Relaxed structures from a DFT study of C substituting for Si at the coincidence interface of tetragonal MoSi2(110) with TiN(001)

They can include metastable forms and reference structures, such as a clean host or a free molecule. Learned potentials proposed many of the starting structures, and made any amorphous part.

A periodic cell (CMo36N48Si71Ti48), relaxed in r2SCAN with the first 42 atoms held:
204
Lattice="9.0347 0 0 -2.2909 11.755 0 0 0 22.8702" pbc="T T T"
N 0.234 2.967 19.016
N 0.354 5.9 19.038
N 3.402 5.889 19.049
N 6.381 5.885 19.012
N 0.542 8.801 19.038
N 3.549 8.817 19.012
N 6.528 8.812 19.049
N 0.661 11.735 19.016
Ti 1.741 4.432 19.087
Ti 7.868 4.49 19.138
Ti 1.939 7.335 19.089
Ti -1.043 7.367 19.089
Ti 2.062 10.212 19.138
Ti -0.845 10.27 19.087
N 3.169 2.986 19.243
N 6.285 2.974 19.232
Ti 4.832 4.366 19.161
Ti 5.098 10.336 19.161
N -2.274 11.716 19.243
N 3.646 11.728 19.232
Ti 4.453 1.367 19.298
Ti 7.768 1.58 19.298
Ti 4.965 7.351 19.362
Ti 1.593 1.473 19.489
Mo 2.753 3.388 21.63
Mo -1.858 11.313 21.63
Si 2.808 0.728 21.701
Si 0.378 2.219 21.701
Mo 7.155 3.436 21.716
Si 0.463 4.779 21.66
Si 2.681 6.054 21.713
Si 7.207 6.079 21.724
Si 2.723 8.623 21.724
Si 7.25 8.648 21.713
Si 0.433 9.923 21.66
Mo 2.775 11.266 21.716
Si 7.232 0.849 21.844
Si 4.989 2.098 21.844
Si 4.942 4.861 21.774
Si 4.988 9.841 21.774
Mo 0.448 7.351 21.876
Mo 4.965 7.351 21.97
Si 6.119 0.143 1.127
Si 1.597 0.162 1.07
Mo 3.855 1.458 1.101
Mo 8.396 1.486 1.099
Si 1.621 2.784 1.068
Si 6.131 2.802 1.129
Si -0.677 4.095 1.08
Si 3.831 4.072 1.077
Mo 1.593 5.361 1.132
Si -0.659 6.699 1.124
Si 1.586 8.001 1.121
Mo -0.666 9.339 1.134
Si 1.603 10.605 1.079
Si 6.131 10.628 1.076
Mo 6.117 5.362 1.162
Si 3.836 6.701 1.171
Si 6.126 8 1.167
Mo 3.846 9.339 1.164
Si 2.763 0.822 3.388
Si 7.285 0.831 3.383
Si 0.484 2.124 3.377
Si 4.993 2.114 3.386
Mo 2.747 3.421 3.376
Mo 7.269 3.42 3.386
Si 0.493 4.74 3.379
Si 5.008 4.742 3.384
Si 2.722 6.032 3.39
Si 7.246 6.038 3.39
Mo 4.997 7.349 3.41
Mo 0.478 7.351 3.398
Si 2.745 8.661 3.394
Si 7.269 8.669 3.395
Si 0.46 9.959 3.377
Si 4.982 9.957 3.381
Mo -1.792 11.28 3.379
Mo 2.719 11.28 3.386
Si 1.63 0.164 5.641
Si 6.142 0.161 5.64
Mo 8.416 1.473 5.649
Si 1.644 2.779 5.636
Si -0.638 4.081 5.643
Si 3.875 4.07 5.643
Mo 3.872 9.314 5.65
Si 1.616 10.617 5.638
Si 6.143 10.625 5.641
Mo 3.891 1.476 5.659
Si 6.157 2.783 5.657
Mo 1.631 5.388 5.654
Mo 6.151 5.381 5.651
Si -0.618 6.708 5.653
Si 3.893 6.702 5.662
Si 1.611 7.997 5.656
Si 6.129 7.996 5.663
Mo -0.643 9.315 5.666
Si 2.789 0.815 7.933
Si 7.295 0.844 7.89
Si 0.506 2.128 7.919
Mo 2.76 3.407 7.917
Mo 7.295 3.402 7.916
Si 0.551 4.746 7.887
Si 5.031 4.735 7.883
Si 7.297 6.057 7.895
Mo 0.516 7.349 7.931
Mo 5.032 7.345 7.907
Si 2.767 8.652 7.93
Si 5.013 9.942 7.888
Si 0.474 9.96 7.942
Mo -1.771 11.3 7.93
Mo 2.726 11.278 7.884
Si 5.019 2.106 7.99
Si 2.768 6.033 7.966
Si 7.298 8.671 7.975
Si 6.171 0.13 10
Mo 6.22 5.325 9.992
Mo 3.899 9.326 10.045
C 6.953 3.295 10.14
Si 4.011 3.999 10.093
Si -0.49 4.243 10.062
Si 1.693 10.558 10.144
Si 6.114 10.658 10.106
Si 1.577 0.268 10.183
Mo 8.317 1.568 10.186
Si 1.693 2.729 10.162
Mo 1.722 5.297 10.189
Si 3.947 6.707 10.225
Si -0.572 6.77 10.228
Si 6.178 7.906 10.205
Mo -0.626 9.391 10.21
Mo 3.922 1.398 10.284
Si 1.647 7.993 10.251
Ti 6.145 2.975 12.016
N 4.522 1.465 12.536
Ti 0.599 11.684 12.512
N 7.589 1.538 12.571
Ti 3.126 2.952 12.647
Ti 6.48 8.839 12.649
Ti -2.252 11.746 12.612
Ti 3.574 11.685 12.555
Ti 0.173 2.982 12.726
N 1.754 4.482 12.707
Ti 6.38 5.902 12.723
Ti 3.476 8.74 12.728
N -0.921 10.192 12.694
N 1.56 1.465 12.828
N 4.777 4.347 12.831
N 7.781 4.413 12.795
Ti 0.344 5.906 12.817
Ti 3.357 5.859 12.778
N 1.946 7.348 12.832
Ti 0.512 8.784 12.829
N 2.066 10.259 12.827
N 5.115 10.327 12.824
N -1.125 7.326 12.858
N 4.937 7.338 12.883
N 2.976 0.002 14.82
N 5.988 0.019 14.824
N 8.997 0.014 14.818
Ti 1.575 1.451 14.803
Ti 7.549 1.464 14.763
N 0.153 2.924 14.821
N 3.166 2.925 14.834
N 6.35 5.854 14.849
N 3.527 8.832 14.847
N 6.526 8.829 14.846
Ti 5.103 10.311 14.839
Ti 4.597 1.484 14.864
N 6.175 2.912 14.92
Ti 1.772 4.4 14.88
Ti 4.803 4.368 14.862
Ti 7.727 4.363 14.857
N 0.336 5.869 14.853
N 3.364 5.861 14.858
Ti -1.109 7.33 14.896
Ti 4.952 7.342 14.86
Ti 1.945 7.358 14.906
N 0.508 8.82 14.859
Ti -0.932 10.282 14.881
Ti 2.131 10.337 14.861
Ti 2.995 0.045 17.005
Ti 9.01 0.02 17.008
N 1.579 1.468 17.005
Ti 0.163 2.904 16.983
Ti 3.172 2.919 17.014
N 1.776 4.405 17.004
N 4.784 4.381 17.048
N 7.788 4.393 17.023
Ti 0.351 5.867 16.956
Ti 3.402 5.891 17.003
Ti 6.358 5.881 17.005
N 1.946 7.342 17.017
N 4.955 7.35 17.02
N -1.074 7.357 17.012
Ti 0.522 8.827 16.956
Ti 3.561 8.818 17.006
Ti 6.498 8.804 17.023
N -0.906 10.293 16.999
N 2.112 10.299 17.018
N 5.128 10.31 17.037
Ti 5.995 0.016 17.059
N 4.59 1.474 17.05
N 7.6 1.463 17.056
Ti 6.203 2.906 17.082

A periodic cell (CMo36N48Si71Ti48), relaxed in r2SCAN with the first 42 atoms held:
204
Lattice="9.0347 0 0 -2.2909 11.755 0 0 0 22.8702" pbc="T T T"
N 0.234 2.967 19.016
N 0.354 5.9 19.038
N 3.402 5.889 19.049
N 6.381 5.885 19.012
N 0.542 8.801 19.038
N 3.549 8.817 19.012
N 6.528 8.812 19.049
N 0.661 11.735 19.016
Ti 1.741 4.432 19.087
Ti 7.868 4.49 19.138
Ti 1.939 7.335 19.089
Ti -1.043 7.367 19.089
Ti 2.062 10.212 19.138
Ti -0.845 10.27 19.087
N 3.169 2.986 19.243
N 6.285 2.974 19.232
Ti 4.832 4.366 19.161
Ti 5.098 10.336 19.161
N -2.274 11.716 19.243
N 3.646 11.728 19.232
Ti 4.453 1.367 19.298
Ti 7.768 1.58 19.298
Ti 4.965 7.351 19.362
Ti 1.593 1.473 19.489
Mo 2.753 3.388 21.63
Mo -1.858 11.313 21.63
Si 2.808 0.728 21.701
Si 0.378 2.219 21.701
Mo 7.155 3.436 21.716
Si 0.463 4.779 21.66
Si 2.681 6.054 21.713
Si 7.207 6.079 21.724
Si 2.723 8.623 21.724
Si 7.25 8.648 21.713
Si 0.433 9.923 21.66
Mo 2.775 11.266 21.716
Si 7.232 0.849 21.844
Si 4.989 2.098 21.844
Si 4.942 4.861 21.774
Si 4.988 9.841 21.774
Mo 0.448 7.351 21.876
Mo 4.965 7.351 21.97
Si 1.58 0.205 1.066
Si 6.103 0.186 1.126
Mo 3.836 1.501 1.097
Mo 8.379 1.53 1.095
Si 1.603 2.826 1.068
Si 6.113 2.845 1.125
Si -0.694 4.136 1.078
Si 3.813 4.114 1.079
Mo 1.575 5.404 1.131
Si -0.677 6.741 1.124
Si 1.568 8.044 1.118
Mo -0.682 9.382 1.126
Si 1.587 10.646 1.077
Si 6.114 10.67 1.074
Mo 6.101 5.404 1.16
Si 3.817 6.744 1.172
Si 6.11 8.043 1.164
Mo 3.83 9.381 1.158
Si 2.731 0.903 3.382
Si 7.257 0.912 3.38
Si 0.454 2.205 3.377
Si 4.963 2.195 3.381
Mo 2.714 3.499 3.375
Mo 7.237 3.499 3.38
Si 0.46 4.819 3.376
Si 4.974 4.823 3.382
Si 2.688 6.111 3.388
Si 7.212 6.12 3.388
Mo 0.446 7.431 3.39
Mo 4.966 7.432 3.402
Si 2.715 8.741 3.387
Si 7.239 8.75 3.392
Si 0.43 10.04 3.373
Si 4.956 10.038 3.373
Mo -1.82 11.361 3.369
Mo 2.69 11.361 3.376
Si 1.591 0.284 5.634
Si 6.108 0.277 5.628
Mo 8.371 1.591 5.646
Si 6.109 2.907 5.646
Si -0.691 4.199 5.632
Si 3.82 4.187 5.64
Mo 1.573 5.498 5.647
Mo 6.095 5.5 5.641
Si -0.673 6.824 5.647
Si 3.839 6.815 5.649
Si 1.559 8.114 5.642
Mo 3.826 9.438 5.632
Si 1.578 10.734 5.628
Si 6.107 10.746 5.633
Mo 3.848 1.589 5.651
Si 1.592 2.898 5.651
Si 6.091 8.121 5.665
Mo -0.689 9.439 5.654
Si 2.754 0.971 7.938
Si 7.263 0.999 7.896
Si 4.96 2.261 7.932
Mo 2.701 3.552 7.93
Mo 7.221 3.576 7.898
Si 0.434 4.893 7.908
Si 4.946 4.913 7.881
Si 2.687 6.187 7.929
Si 7.226 6.224 7.899
Mo 0.451 7.52 7.893
Mo 4.975 7.526 7.861
Si 2.711 8.791 7.891
Si 0.443 10.117 7.92
Si 4.983 10.095 7.855
Mo 2.703 11.417 7.886
Mo -1.798 11.456 7.919
Si 0.436 2.284 7.957
Si 7.256 8.831 8.007
Si 6.17 0.225 10.012
Mo 6.025 5.733 9.993
Mo 3.911 9.389 10.016
Si 6.116 10.734 10.048
Si 6.071 3.115 10.095
Mo 1.496 5.548 10.06
C 5.225 7.7 10.075
Si 1.695 10.708 10.128
Si 1.563 0.442 10.164
Mo 3.951 1.59 10.242
Mo 8.288 1.618 10.244
Si 1.601 2.939 10.229
Si 3.798 4.243 10.165
Si -0.785 4.378 10.206
Si -0.721 7.005 10.236
Si 1.526 8.174 10.172
Si 3.595 6.807 10.328
Mo -0.599 9.63 10.255
Ti 6.335 8.569 11.904
Ti 0.645 11.662 12.434
N 4.558 1.393 12.621
N 7.67 1.416 12.596
Ti 0.233 2.94 12.611
N -0.897 10.115 12.603
Ti 3.564 11.564 12.585
Ti -2.218 11.657 12.568
Ti 3.133 2.883 12.713
Ti 6.236 2.852 12.724
Ti 3.319 5.739 12.747
N 5.151 10.121 12.71
N 1.588 1.391 12.839
N 7.791 4.338 12.834
Ti 0.365 5.827 12.808
Ti 6.383 5.811 12.808
N -1.154 7.261 12.817
N 4.947 7.26 12.814
Ti 3.476 8.635 12.799
Ti 0.489 8.712 12.813
N 2.07 10.186 12.801
N 4.772 4.296 12.873
N 1.759 4.374 12.874
N 1.916 7.259 12.87
Ti 1.564 1.378 14.807
Ti 4.603 1.414 14.834
Ti 7.596 1.371 14.784
N 0.172 2.864 14.838
Ti 4.968 7.298 14.844
N 3.53 8.77 14.847
Ti -0.942 10.205 14.849
Ti 5.157 10.215 14.763
Ti 2.137 10.278 14.837
N 0.692 11.698 14.828
N 3.724 11.691 14.799
N 6.728 11.688 14.79
N 3.178 2.865 14.87
N 6.198 2.857 14.858
Ti 4.79 4.336 14.9
Ti 7.784 4.331 14.892
Ti 1.784 4.356 14.915
N 0.331 5.825 14.863
N 3.366 5.816 14.884
N 6.361 5.81 14.863
Ti -1.122 7.314 14.883
Ti 1.929 7.285 14.907
N 0.511 8.77 14.85
N 6.541 8.775 14.921
Ti 3.01 0.014 17.005
N 1.587 1.437 17.008
N 7.611 1.43 17.041
Ti 0.159 2.859 17.014
Ti 3.178 2.89 17.03
Ti 6.209 2.883 17.036
N 1.779 4.374 17.032
N 7.8 4.368 17.034
Ti 0.355 5.844 16.972
Ti 3.414 5.878 17.023
Ti 6.363 5.864 16.996
N -1.069 7.334 17.009
N 1.948 7.32 17.02
N 4.96 7.329 17.021
Ti 0.52 8.805 16.956
Ti 3.567 8.793 16.987
Ti 6.495 8.78 17.028
N -0.901 10.265 16.985
N 2.116 10.273 17.011
N 5.132 10.278 17.024
Ti 3.719 11.744 17.026
Ti 6.723 11.735 17.006
N 4.599 1.441 17.052
N 4.785 4.359 17.059

A periodic cell (CMo36N48Si71Ti48), relaxed in r2SCAN with the first 42 atoms held:
204
Lattice="9.0347 0 0 -2.2909 11.755 0 0 0 22.8702" pbc="T T T"
N 0.234 2.967 19.016
N 0.354 5.9 19.038
N 3.402 5.889 19.049
N 6.381 5.885 19.012
N 0.542 8.801 19.038
N 3.549 8.817 19.012
N 6.528 8.812 19.049
N 0.661 11.735 19.016
Ti 1.741 4.432 19.087
Ti 7.868 4.49 19.138
Ti 1.939 7.335 19.089
Ti -1.043 7.367 19.089
Ti 2.062 10.212 19.138
Ti -0.845 10.27 19.087
N 3.169 2.986 19.243
N 6.285 2.974 19.232
Ti 4.832 4.366 19.161
Ti 5.098 10.336 19.161
N -2.274 11.716 19.243
N 3.646 11.728 19.232
Ti 4.453 1.367 19.298
Ti 7.768 1.58 19.298
Ti 4.965 7.351 19.362
Ti 1.593 1.473 19.489
Mo 2.753 3.388 21.63
Mo -1.858 11.313 21.63
Si 2.808 0.728 21.701
Si 0.378 2.219 21.701
Mo 7.155 3.436 21.716
Si 0.463 4.779 21.66
Si 2.681 6.054 21.713
Si 7.207 6.079 21.724
Si 2.723 8.623 21.724
Si 7.25 8.648 21.713
Si 0.433 9.923 21.66
Mo 2.775 11.266 21.716
Si 7.232 0.849 21.844
Si 4.989 2.098 21.844
Si 4.942 4.861 21.774
Si 4.988 9.841 21.774
Mo 0.448 7.351 21.876
Mo 4.965 7.351 21.97
Si 1.591 0.133 1.067
Si 6.115 0.115 1.124
Mo 3.849 1.429 1.093
Mo 8.392 1.458 1.093
Si 1.614 2.755 1.064
Si 6.125 2.774 1.124
Si 3.824 4.045 1.074
Si -0.684 4.069 1.077
Mo 1.585 5.333 1.124
Si -0.666 6.67 1.121
Si 1.579 7.973 1.125
Mo -0.672 9.311 1.128
Si 1.596 10.577 1.077
Si 6.124 10.6 1.078
Mo 6.109 5.334 1.156
Si 3.828 6.672 1.166
Si 6.122 7.972 1.168
Mo 3.838 9.311 1.158
Si 2.747 0.766 3.375
Si 7.275 0.776 3.377
Si 0.472 2.069 3.375
Si 4.98 2.06 3.376
Mo 2.731 3.366 3.362
Mo 7.255 3.365 3.373
Si 0.476 4.687 3.372
Si 4.993 4.69 3.377
Si 2.705 5.979 3.388
Si 7.232 5.986 3.392
Mo 0.463 7.295 3.392
Mo 4.982 7.297 3.397
Si 2.732 8.607 3.39
Si 7.258 8.614 3.39
Si 0.451 9.905 3.376
Si 4.971 9.904 3.38
Mo -1.803 11.227 3.367
Mo 2.708 11.227 3.375
Si 1.618 0.08 5.643
Si 6.136 0.081 5.63
Mo 3.866 1.398 5.637
Mo 8.404 1.386 5.639
Si 1.616 2.699 5.628
Si 6.137 2.707 5.625
Si -0.665 4.004 5.632
Si 3.847 3.995 5.623
Mo 1.607 5.292 5.64
Mo 6.121 5.303 5.636
Si 3.867 6.625 5.641
Si 6.114 7.919 5.647
Mo -0.659 9.244 5.644
Mo 3.858 9.238 5.638
Si 1.608 10.538 5.63
Si 6.136 10.544 5.636
Si -0.654 6.616 5.672
Si 1.592 7.92 5.66
Si 2.773 0.705 7.941
Si 7.308 0.737 7.896
Si 0.466 2.031 7.935
Si 4.978 2.004 7.881
Mo 2.715 3.314 7.913
Mo 7.257 3.3 7.872
Si 0.467 4.644 7.912
Si 4.986 4.648 7.864
Si 2.713 5.947 7.911
Mo 0.482 7.21 7.855
Mo 4.997 7.253 7.866
Si 7.283 8.527 7.931
Si 2.749 8.557 7.941
Si 0.501 9.837 7.907
Si 5.023 9.851 7.88
Mo -1.763 11.177 7.942
Mo 2.738 11.198 7.874
Si 7.237 5.937 8.004
Si 6.099 2.699 10.009
Mo 3.944 9.219 10.041
Si 3.917 11.75 10.017
Si 3.826 3.938 10.073
Si -0.782 4.166 10.1
Mo 5.973 5.197 10.078
Si 3.884 6.642 10.051
C 0.413 7.138 10.125
Si 6.235 7.718 10.12
Mo -0.424 9 10.064
Si 1.688 10.433 10.119
Si 1.591 0.075 10.219
Mo 3.942 1.329 10.22
Mo 8.323 1.447 10.22
Si 1.636 2.616 10.168
Mo 1.551 5.332 10.15
Si 6.218 10.493 10.197
Si 1.97 7.919 10.854
Ti 0.273 3.024 12.441
Ti 6.518 8.943 12.361
Ti 0.63 11.728 12.505
N 4.521 1.465 12.593
N 7.677 1.54 12.617
Ti 3.104 2.931 12.595
Ti 3.449 5.834 12.627
Ti 3.596 11.74 12.629
Ti 0.015 0.032 12.736
Ti 6.38 3.111 12.662
N 1.778 4.548 12.666
N 4.826 4.451 12.732
N 1.96 7.476 12.659
N 7.852 4.488 12.8
Ti 0.283 5.917 12.769
Ti 6.431 6.074 12.77
N -1.105 7.431 12.849
Ti 3.623 8.88 12.845
N 1.585 1.504 12.859
N 4.984 7.425 12.857
Ti 0.395 8.882 12.88
N -0.934 10.307 12.9
N 2.104 10.346 12.851
N 5.13 10.359 12.888
N 6.016 0.064 14.849
Ti 1.61 1.53 14.823
Ti 4.597 1.52 14.821
Ti 7.607 1.509 14.821
N 0.189 2.978 14.836
N 3.193 2.981 14.809
N 6.208 2.973 14.826
Ti 1.795 4.446 14.849
Ti 4.789 4.43 14.838
N 0.361 5.928 14.808
N 3.377 5.915 14.796
N -0.013 0.062 14.882
N 2.993 0.052 14.862
Ti 7.797 4.433 14.856
N 6.382 5.907 14.851
Ti -1.095 7.414 14.925
Ti 1.973 7.396 14.855
Ti 4.973 7.397 14.868
N 0.529 8.859 14.882
N 3.544 8.871 14.875
N 6.543 8.871 14.92
Ti -0.914 10.331 14.929
Ti 5.134 10.33 14.905
Ti 2.138 10.367 14.884
Ti 0.369 5.887 16.943
Ti -0.009 0.044 17.026
Ti 3.022 0.079 17.026
N 1.592 1.496 17.016
N 4.601 1.502 17.049
Ti 0.173 2.926 17.015
Ti 6.204 2.941 17.009
Ti 3.193 2.952 17
N 1.787 4.427 16.985
N 4.79 4.414 17.023
N 7.809 4.42 17.018
Ti 3.406 5.908 16.997
Ti 6.366 5.917 16.99
N -1.064 7.371 17.019
N 1.955 7.36 16.988
N 4.961 7.365 17.025
Ti 0.524 8.838 16.963
Ti 3.559 8.825 16.987
Ti 6.504 8.821 17.049
N -0.899 10.317 17.042
N 2.121 10.324 17.038
Ti 6.007 0.054 17.057
N 7.617 1.496 17.054
N 5.136 10.332 17.067

A periodic cell (CMo36N48Si71Ti48), relaxed in r2SCAN with the first 42 atoms held:
204
Lattice="9.0347 0 0 -2.2909 11.755 0 0 0 22.8702" pbc="T T T"
N 0.234 2.967 19.016
N 0.354 5.9 19.038
N 3.402 5.889 19.049
N 6.381 5.885 19.012
N 0.542 8.801 19.038
N 3.549 8.817 19.012
N 6.528 8.812 19.049
N 0.661 11.735 19.016
Ti 1.741 4.432 19.087
Ti 7.868 4.49 19.138
Ti 1.939 7.335 19.089
Ti -1.043 7.367 19.089
Ti 2.062 10.212 19.138
Ti -0.845 10.27 19.087
N 3.169 2.986 19.243
N 6.285 2.974 19.232
Ti 4.832 4.366 19.161
Ti 5.098 10.336 19.161
N -2.274 11.716 19.243
N 3.646 11.728 19.232
Ti 4.453 1.367 19.298
Ti 7.768 1.58 19.298
Ti 4.965 7.351 19.362
Ti 1.593 1.473 19.489
Mo 2.753 3.388 21.63
Mo -1.858 11.313 21.63
Si 2.808 0.728 21.701
Si 0.378 2.219 21.701
Mo 7.155 3.436 21.716
Si 0.463 4.779 21.66
Si 2.681 6.054 21.713
Si 7.207 6.079 21.724
Si 2.723 8.623 21.724
Si 7.25 8.648 21.713
Si 0.433 9.923 21.66
Mo 2.775 11.266 21.716
Si 7.232 0.849 21.844
Si 4.989 2.098 21.844
Si 4.942 4.861 21.774
Si 4.988 9.841 21.774
Mo 0.448 7.351 21.876
Mo 4.965 7.351 21.97
Si 6.114 0.135 1.127
Si 1.589 0.154 1.069
Mo 3.848 1.45 1.1
Mo 8.39 1.479 1.099
Si 1.613 2.776 1.071
Si 6.125 2.795 1.128
Si -0.683 4.088 1.079
Si 3.823 4.064 1.079
Mo 1.586 5.353 1.133
Si -0.666 6.691 1.122
Si 1.579 7.992 1.122
Mo -0.672 9.329 1.133
Si 1.596 10.597 1.078
Si 6.124 10.62 1.078
Mo 6.11 5.354 1.162
Si 3.828 6.691 1.171
Si 6.119 7.991 1.169
Mo 3.837 9.331 1.163
Si 2.744 0.806 3.382
Si 7.277 0.817 3.384
Si 0.474 2.109 3.387
Si 4.978 2.1 3.38
Mo 2.73 3.406 3.38
Mo 7.258 3.405 3.383
Si 0.482 4.724 3.382
Si 4.992 4.726 3.382
Si 2.708 6.013 3.398
Si 7.235 6.023 3.388
Mo 0.467 7.331 3.398
Mo 4.981 7.333 3.409
Si 2.731 8.644 3.391
Si 7.255 8.652 3.395
Si 0.446 9.944 3.377
Si 4.969 9.94 3.379
Mo -1.805 11.263 3.375
Mo 2.704 11.266 3.383
Si 1.607 0.143 5.649
Si 6.125 0.133 5.627
Mo 3.862 1.458 5.649
Si 6.142 2.76 5.627
Si -0.647 4.056 5.644
Mo 6.133 5.363 5.637
Mo 3.848 9.291 5.643
Si 1.592 10.592 5.63
Si 6.124 10.602 5.636
Mo 8.404 1.448 5.655
Si 1.623 2.758 5.67
Si 3.846 4.047 5.658
Mo 1.612 5.356 5.677
Si -0.638 6.683 5.655
Si 3.872 6.68 5.665
Si 1.586 7.972 5.656
Si 6.109 7.975 5.665
Mo -0.664 9.29 5.658
Si 5.035 4.728 7.833
Si 2.748 0.788 7.945
Si 7.281 0.802 7.884
Si 4.994 2.068 7.886
Mo 7.278 3.369 7.874
Si 7.28 6.021 7.893
Mo 0.482 7.318 7.931
Mo 5.001 7.325 7.905
Si 2.725 8.623 7.916
Si 0.437 9.937 7.935
Si 4.983 9.913 7.876
Mo -1.804 11.255 7.918
Mo 2.694 11.255 7.859
Si 0.478 2.089 8.029
Mo 2.765 3.375 7.977
Si 0.512 4.688 7.963
Si 2.731 6.012 7.979
Si 7.269 8.642 7.975
Si 6.136 0.052 9.977
Si 6.101 2.836 10.002
Si 4.025 4.35 10.014
Mo 6.199 5.361 9.996
Mo 3.847 9.289 10.019
Si 1.501 0.388 10.144
Si -0.654 4.006 10.13
Si 1.642 10.533 10.115
Si 6.092 10.578 10.093
Mo 3.945 1.364 10.214
Mo 1.637 5.232 10.22
Si -0.588 6.669 10.216
Si 1.585 7.94 10.25
Si 6.157 7.91 10.222
Mo -0.659 9.39 10.22
Mo 8.169 1.405 10.31
Si 3.87 6.778 10.266
C 2.707 3.14 10.38
Ti 3.116 2.964 12.449
Ti 0.629 11.716 12.486
Ti 0.043 -0.001 12.625
N 4.54 1.469 12.572
N 7.655 1.498 12.599
Ti 6.276 3.057 12.603
Ti 3.631 11.686 12.558
Ti 0.23 3.015 12.665
N 1.762 4.491 12.72
Ti 6.402 5.98 12.712
Ti 3.506 8.755 12.703
Ti 6.524 8.85 12.692
N -0.887 10.212 12.66
N 1.608 1.523 12.81
N 4.732 4.384 12.814
N 7.812 4.449 12.818
Ti 0.323 5.906 12.84
Ti 3.354 5.88 12.822
N 1.957 7.37 12.841
Ti 0.532 8.795 12.825
N 2.092 10.283 12.82
N 5.147 10.332 12.826
N -1.095 7.346 12.858
N 4.95 7.359 12.897
N 2.994 0.02 14.809
N 6.005 0.034 14.817
N 9.025 0.024 14.823
Ti 1.602 1.48 14.81
Ti 4.592 1.495 14.78
Ti 7.596 1.467 14.761
N 0.172 2.942 14.815
N 6.194 2.928 14.825
N 6.363 5.873 14.849
N 3.543 8.848 14.847
N 6.547 8.845 14.849
N 3.182 2.943 14.864
Ti 1.786 4.404 14.896
Ti 4.788 4.387 14.866
Ti 7.752 4.383 14.869
N 0.352 5.884 14.866
N 3.367 5.879 14.878
Ti -1.091 7.353 14.909
Ti 1.96 7.382 14.913
Ti 4.954 7.355 14.872
N 0.522 8.835 14.859
Ti -0.892 10.319 14.871
Ti 2.147 10.344 14.857
Ti 5.116 10.315 14.855
Ti 9.023 0.028 17.014
Ti 3.008 0.052 17.004
N 1.59 1.478 17.007
N 4.598 1.481 17.042
N 7.61 1.471 17.038
Ti 0.172 2.912 16.991
Ti 3.176 2.918 17.037
Ti 6.204 2.917 17.041
N 1.781 4.408 17.009
N 4.786 4.388 17.044
N 7.797 4.404 17.024
Ti 0.355 5.876 16.962
Ti 3.407 5.892 17.003
Ti 6.364 5.891 17.01
N 1.951 7.349 17.021
N -1.068 7.364 17.016
N 4.963 7.359 17.022
Ti 0.532 8.84 16.956
Ti 3.564 8.826 17.009
Ti 6.508 8.814 17.018
N -0.898 10.302 16.994
N 2.121 10.308 17.019
N 5.133 10.32 17.04
Ti 5.998 0.028 17.053
